{"compound": "4H-SiC", "system": "P_Si-Ti_Si complex, 4H polytype, charge 0, spin 1/2, on the quasi-cubic site of Si and the quasi-cubic site of Si, about C1 symmetry, nucleus: Ti with 4 C at 2.02 to 2.11 Å, part of the defect and with the most spin", "method": "HSE06", "remark": "transition-metal guests' couplings missed their lab check; the orbital term is left out, and may be large", "axial ⁴⁷Ti hyperfine coupling b (A∥ = a + 2b) [MHz]": 12.4}